First-principles data

ZrSiO4 in I41/amd, vacancy of Zr next to interstitial H, charge -3, C1 symmetry, atom: the defect's H, with 1 O as neighbours | DFT (r2SCAN) | Einstein frequency along the stiffest axis (all other atoms fixed): 3467 1/cm | single-atom vibrational frequency along the axis of intermediate stiffness with all other atoms frozen: 857 1/cm | lowest principal Einstein frequency of the atom with the rest of the lattice held fixed: 437 1/cm
bare CoSi2(111), ending in a Si-Co-Si trilayer, surface Si atom (bonded to 3 Co and 3 Si, and to Cl of the adsorbate; level with the adsorbate-free surface's top heavy atom; one of 3 alike) beside reacted WCl6 (split into Cl5W (on Co and Si) and Cl (on Si)), coverage 0.91 per nm² | PBEsol ΔSCF on r2SCAN+rVV10 geometries (remark: its lab check passed, but had no case like this; other products may be lower) | Si 2p3/2 core-level binding energy (CLBE, Fermi-level reference, aligned to one measured peak): 99.86 eV | ΔEB(Si 2p3/2) relative to the substrate line: 0.29 eV
fluorinated rutile GeO2(110), with 5.6 terminal F and 5.6 bridging F per nm², recoil ejection of GeF from the surface, collective outward surface-normal recoil of 18.0 eV on GeF with its co-shared ligands, 4 Ge-O, 1 Ge-F and 1 F-Ge substrate bonds, Ge 1.96 Å below the highest atom, 1.07 nm² cell, 0 K, one trajectory, ejecta = kicked atoms and ligands that came along, less those that separated | r2SCAN molecular dynamics | sphere-projected magnetic moment of the leaving fragment at 101.33 fs: 0.16 μ_B
manganese substituted on an W site at the coincidence interface of tetragonal WSi2(110) with Si-terminated 3C-polytype SiC(111), Γ = 1/0.71 atoms/nm², 4:9 interface supercell, twisted by 0.2°, SiC lattice strained -1.7% and -2.5% | DFT (r2SCAN) (remark: this method missed its lab check; an idealized interface, with no sites tried inside the SiC; includes a transfer of charge that parted faces wouldn't have) | Rice-Wang embrittlement energy per solute atom, signed negative for embrittlers and positive for cohesion enhancers, solute ending up on the SiC fracture surface: 1.10 eV | ΔW_sep/A, solute on the SiC fracture surface: 0.25 J m⁻²
adsorbate-free In2O3(111) in the bixbyite structure, Si atom (bonded to 2 N and 2 C) of intact adsorbed SiMe2(NMe2)2, 0.56 nm⁻² coverage | r2SCAN on r2SCAN+rVV10 geometries | atoms-in-molecules (AIM) charge on Si in the ground state: 2.89 e | final-state Bader charge of Si, including the core-hole charge: 2.23 e | ΔN_Bader of the adsorbate (core-hole state minus ground state, overestimates charge transfer): 0.19
gas-phase dissociation RuH(iPr-amd)(CO)2⁺ → RuH(CO)2 + iPr-amd⁺ (rearranged), iPr-amd: N,N'-diisopropylacetamidinato | ωB97M-V//ωB97X-D3(BJ) (remark: not checked against measurements) | ΔE of dissociation at 0 K: 2.63 eV
In-Ga-Zn oxide (amorphous, 1:2:1 metal atomic ratio), Ga atom (with a share of the trapped electrons; neighbours O at 1.96, 1.98 and 2.01 Å; H at 1.76 Å; nearest metal Ga at 2.43 Å; 1.36 Å from the defect) at an O vacancy holding one H (charge -1; as H on metal; the missing O was bonded to 2 Ga and 1 Zn; nearest metals Ga at 1.4 Å, Ga at 2.1 Å, Zn at 2.6 Å, Ga at 2.9 Å and Ga at 3.1 Å) | r2SCAN ΔSCF (remark: not checked against measurements; a learned potential made the glass; it may ionize in a larger cell; metals trap two of the electrons, and in HSE06 such forms are almost never as stable as charge +1; without the cell's charged background, about 0.2 eV higher per unit of positive charge) | ΔEB(Ga 2p) with respect to the pristine-film Ga average: -0.52 eV
GaN(0001) with 75% of the surface Ga atoms terminated by NH2 and 25% by NH3, after adsorption of 3.8 HF/nm², surface unit cell of 1.05 nm² | r2SCAN+rVV10 (remark: the polar slab has an unscreened field) | initial mean Bader charge on lifted surface N with 1 bonds to added H: -1.31 e | mean Bader charge of lifted surface N bonded to 1 H from the added atoms, after modification: -1.11 e
Ir(CH2CHCH2)3 adsorbed on Ir(111) with an O precoverage of 7.4 nm⁻², 1.61 nm² surface supercell | rev-vdW-DF2 (remark: this method missed its lab check on clean surfaces) | adsorption energy E_ads (negative = bound): -1.29 eV
bare Al(111), C atom (in C8H13Pt; bonded to 3 H and C) of the adsorbed product of the step Pt(MeCp)Me3 → Pt(MeCp)Me2* + Me*, coverage 0.91 per nm² | r2SCAN ΔSCF on r2SCAN+rVV10 geometries (remark: not checked against measurements; the product may have lower forms) | initial-state part of the C 1s shift (relative to C bonded to 3 H and C in gaseous Pt(MeCp)Me3, after adding the adsorbate-free surface's work function): 0.21 eV
gas-phase ligand exchange Sc(Me-amd)3 + BH3 → ScH(Me-amd)2 + BH2N(C(CH3)(NCH3))(CH3), Me-amd: N,N'-dimethylacetamidinate | PBE0-D3(BJ)//ωB97X-D3(BJ) (remark: not checked against measurements; a lower saddle may exist) | H(TS) − ΣH(isolated starting reactants) at 298 K for step 2 of 2 on the singlet path: 2.5 kJ mol⁻¹
HfAl2O5 with an amorphous structure, one Ne atom, at one cell's bottleneck, in a ring of 3 Al, 1 Hf and 4 O atoms, centred 2.01 Å from the nearest atom of the undisturbed glass, closest contact Ne to O 2.18 Å | r2SCAN on r2SCAN+rVV10 geometries (remark: not checked against measurements; a learned potential made the glass; bonds of the glass change) | permeation energy barrier ΔE_perm (top of the easiest pathway through the glass, with the free gas as zero): 2.48 eV | overall diffusion barrier along the optimal minimum-energy path (MEP) through the glass, referenced to the lowest-energy site: 2.16 eV